fluorite cerium(IV) oxide, v_{O}^0 center, periodic cell with 24 atoms; PBE; net spin magnetisation per cell 2 μB; largest atomic spin magnetic moment 0.291 μB
ordered Cd0.75Zn0.25S (No. 215), v_{Zn}^0 center, periodic cell with 32 atoms; r2SCAN (remark: doubtful: the moment doesn't fit the electron count, so bands are partly filled on this k-mesh); net spin magnetisation per cell 0.889 μB; largest atomic spin magnetic moment 0.104 μB
Zr2TiGeO8 (No. 8), N_{O} center (site 6 of 8), 12.5% N doping; PBE; net spin magnetisation per cell 1 μB; largest atomic spin magnetic moment 0.761 μB
YGa3N4 (P3m1), Ge substituting for N (site 1 of 4), 6.25% Ge; HSE06; net spin magnetisation per cell 1 μB; largest atomic spin magnetic moment 0.383 μB
rock-salt barium sulphide (No. 225), Li_{i}^0 center, periodic cell with 32 atoms; PBEsol (remark: doubtful); net spin magnetisation per cell 0.000 μB; largest atomic spin magnetic moment 0.000 μB
In3P2As (No. 156), Ge_{P} center (site 1 of 2), 25% Ge doping; PBE (remark: doubtful); net spin magnetisation per cell 0.132 μB; largest atomic spin magnetic moment 0.099 μB
carbon (No. 69), C_{i}^0 center, periodic cell with 24 atoms; rev-vdW-DF2 (remark: doubtful: the moment doesn't fit the electron count, so bands are partly filled on this k-mesh); net spin magnetisation per cell 0.721 μB; largest atomic spin magnetic moment 0.074 μB
InAlO3 (No. 194), v_{Al}^0 center, periodic cell with 30 atoms; PBEsol; net spin magnetisation per cell 2.999 μB; largest atomic spin magnetic moment 0.459 μB
NaBeSb (No. 194), v_{Sb}^0 center, biaxially strained by -1.6% in the (0001) plane, cell of 24 atoms; PBEsol (remark: doubtful: the moment doesn't fit the electron count, so bands are partly filled on this k-mesh); net spin magnetisation per cell 0.844 μB; largest atomic spin magnetic moment 0.046 μB
zirconium oxide (No. 68), Y_{Zr} center, +1.5% equibiaxial strain parallel to (110), Y doping level 12.5%; PBE; net spin magnetisation per cell 0.984 μB; largest atomic spin magnetic moment 0.049 μB
Cs2Se (Pnma), neutral Cs vacancy (4-fold site), 24-atom cell; r2SCAN; net spin magnetisation per cell 0.987 μB; largest atomic spin magnetic moment 0.113 μB
Ti3VSi4 (No. 47), Mn_{Ti} center (site 2 of 3), 8.33% Mn doping; PBEsol (remark: doubtful); net spin magnetisation per cell 1.724 μB
boron monophosphide (No. 187), v_{P}^0 center (site 1 of 2), periodic cell with 36 atoms; rev-vdW-DF2; net spin magnetisation per cell 0.931 μB; largest atomic spin magnetic moment 0.119 μB
Zr3Ge3N8 (No. 146), v_{N}^0 center (next to 1 Ge), periodic cell with 28 atoms; PBEsol (remark: doubtful: the moment doesn't fit the electron count, so bands are partly filled on this k-mesh); net spin magnetisation per cell 0.746 μB; largest atomic spin magnetic moment 0.158 μB
ordered Mg0.75Zn0.25O (No. 221), In_{Mg} center, 1 in every 12 substituted; vdW-DF (remark: doubtful); net spin magnetisation per cell 0.269 μB; largest atomic spin magnetic moment 0.057 μB
ordered Mg0.5Zn0.5O (No. 156), Mn_{Zn} center (site 1 of 3), 1 in every 9 substituted; PBE; net spin magnetisation per cell 5 μB; largest atomic spin magnetic moment 4.346 μB
ScZnInO4 (No. 160), Zn_{In}^0 center, periodic cell with 28 atoms; AM05; net spin magnetisation per cell 0.948 μB; largest atomic spin magnetic moment 0.123 μB
ordered Hf0.75Zr0.25O2 (No. 25), v_{Hf}^0 center (site 2 of 2), periodic cell with 24 atoms; PBEsol (remark: doubtful); net spin magnetisation per cell 1.969 μB
GaAlO3 (No. 155), Ge_{Ga} center, 12.5% Ge doping; PBE; net spin magnetisation per cell 0.926 μB; largest atomic spin magnetic moment 0.244 μB
ordered W0.5Mo0.5S1.5Te0.5 (No. 156), Sb_{Te} center, 1 in every 4 substituted; PBE+D3(BJ) (remark: doubtful: the moment doesn't fit the electron count, so bands are partly filled on this k-mesh); net spin magnetisation per cell 0.618 μB; largest atomic spin magnetic moment 0.083 μB
geikielite (magnesium metatitanate), Sb_{Mg} center, 1 in every 8 substituted; PBEsol; net spin magnetisation per cell 1.001 μB; largest atomic spin magnetic moment 0.166 μB
GaAl2PAs2 (No. 44), v_{As}^0 center, periodic cell with 30 atoms; PBE+D3(BJ) (remark: doubtful: the moment doesn't fit the electron count, so bands are partly filled on this k-mesh); net spin magnetisation per cell 0.778 μB; largest atomic spin magnetic moment 0.110 μB
ZrGe2Si3N8 (Pm), neutral N vacancy (site 1 of 8), 42-atom cell; LDA; net spin magnetisation per cell 0.999 μB; largest atomic spin magnetic moment 0.239 μB
cristobalite-type BPO4 (I-4), Hg substituting for B, 1 in 8; r2SCAN; net spin magnetisation per cell 1 μB; largest atomic spin magnetic moment 0.193 μB